Calculated properties

- In4GaAs5 (Imm2, #44), on the lattice of In4GaP5: optB88-vdW calculated direct band gap 0.278 eV [lab value: Ga0.2In0.8As (alloy, F-43m): band gap 0.51 eV (film, 300 K, direct, epitaxial single crystal on (100) GaAs, n = 1e17 to 1e18 cm-3, electroreflectance)]
- LaCuSeTe (R-3m, #166): HSE06 hybrid DFT calculated direct band gap 1.611 eV, directionally averaged hole effective mass (harmonic mean) 0.471 m0
- Sr4GeTeI2 (P2/m, #10): HSE06 hybrid DFT calculated direct band gap 0.722 eV
- Mg2Ta2O7 (Fd-3m): r2SCAN meta-GGA calculated direct band gap 3.533 eV
- NbVO5 (Pmn2_1, #31): HSE06 hybrid DFT calculated direct band gap 3.578 eV
- Sc2InAlN4 (P4mm, #99): HSE06 hybrid DFT calculated direct band gap 1.480 eV
- LaCu2BiO2Te2 (P4mm, #99): MS-B86bl (remark: doubtful: the gap is so narrow that the bands may be crossed or inverted) calculated direct band gap 0.113 eV
- Rb2CaMgAs2 (P-4m2, #115): DD-r2SCANH calculated direct band gap 2.468 eV